Simulation summary

At the r²SCAN+rVV10 level, the magnesium antimonide MgSb (Pbca, orthorhombic) shows an average Mg vibrational frequency ω$_{av}$ of 202 1/cm and an average Sb vibrational frequency ω$_{av}$ of 105 1/cm.